First-principles data

DFT-LDA run on wurtzite InAs, +1.6% biaxial strain in the (10-10) plane finished: elastic strain energy = 4.544 meV atom⁻¹, mean in-plane stress σ_∥ (positive = tensile) = 1.690 GPa
r2SCAN meta-GGA run on In₄NSb₃ (space group #160), at 1.5 GPa finished: calculated energy band gap = 0.00 eV
DFT (PBEsol) run on CoAgInSb (space group #31) finished: mean density of states in a window of roughly ±0.2 eV centred on E_F = 0.458 states/eV per atom
r2SCAN meta-GGA run on Ca₂Zr₃O₈ (space group #12) finished: formation energy per atom = -3.62 eV per atom
r2SCAN meta-GGA run on CuAu₂Sb (space group #47) finished: formation energy per atom = 0.16 eV per atom
SOGGA11 run on Zr₄NiPd₃Bi₄ (space group #42) (remark: doubtful: it includes the strain energy of another functional's geometry) finished: formation energy per atom = -0.49 eV per atom
PET-MAD-S 1.6 (machine-learned potential) run on Sc2Sb2Se3Te3 (space group Imm2) finished: mean atomic volume = 28.4 Å³/atom
PET-OMat-S (machine-learned potential) run on SrCdGe₂As₄ (space group #1) finished: mean atomic volume = 26.6 Å³/atom